formula, method, remark, adsorption energy from the free atom (negative if bound) [eV]
single adatom of Cu on the Ru(0001) substrate capped with one pseudomorphic Co layer, PBEsol, the same calculation in r2SCAN+rVV10 missed its lab check on metal adatoms; the added element's arrangement is assumed, -3.481